Calculations on a surface Co atom (bonded to 9 Co, and to Br of the adsorbate; 0.1 Å above the adsorbate-free surface's top heavy atom; one of 6 alike) beside reacted Br2 (split into 2 × Br (on Co)) on clean Co(0001) surface (adsorbate coverage of 1.19 per nm²) with RPBE ΔSCF on r2SCAN+rVV10 geometries (remark: other products may be lower; about the mean of a spin-split line) yield a core-level Co 2p3/2 binding-energy shift (relative to the substrate's own line) of -0.20 eV.